Ag2MgF8 in P2_1/c by DFT (r2SCAN) → me* (DOS) 5.5 mₑ, Nc at 300 K 3.2e+20 cm^-3, E_CB2 − E_CB1 0.00 eV, hole effective mass 3.7 mₑ, mh* (DOS) 14 mₑ, effective valence band density of states (300 K) 1.3e+21 cm^-3